Simulation summary

We ran a learned potential, which relaxed it where DFT didn't on Li4Ba3Si2Bi2 (Immm) and found that its volume after relaxation with a machine-learning potential only is 27.03 Å3/atom, its ML-potential formation energy at its own relaxed geometry is -0.661 eV per atom and its ML-predicted energy above hull at the ML-relaxed geometry is 64 meV per atom.

When LiHo2Ag3Al2 (P-4m2) is calculated with a learned potential, which relaxed it where DFT didn't, the volume after relaxation with a machine-learning potential only is 18.87 Å3/atom, the ML-potential formation energy at its own relaxed geometry is -0.298 eV per atom and the ML-predicted energy above hull at the ML-relaxed geometry is 49 meV per atom.

When BaCaPd (P213) is calculated with a learned potential, which relaxed it where DFT didn't, the volume after relaxation with a machine-learning potential only is 35.21 Å3/atom, the ML-potential formation energy at its own relaxed geometry is -0.414 eV per atom and the ML-predicted energy above hull at the ML-relaxed geometry is 64 meV per atom.

When Ba3AsO (R-3c) is calculated with a learned potential, which relaxed it where DFT didn't, the volume after relaxation with a machine-learning potential only is 29.03 Å3/atom, the ML-potential formation energy at its own relaxed geometry is -1.692 eV per atom and the ML-predicted energy above hull at the ML-relaxed geometry is 120 meV per atom.

When K4MgGa5 (Imm2) is calculated with a learned potential, which relaxed it where DFT didn't, the volume after relaxation with a machine-learning potential only is 29.21 Å3/atom, the ML-potential formation energy at its own relaxed geometry is -0.100 eV per atom and the ML-predicted energy above hull at the ML-relaxed geometry is 43 meV per atom.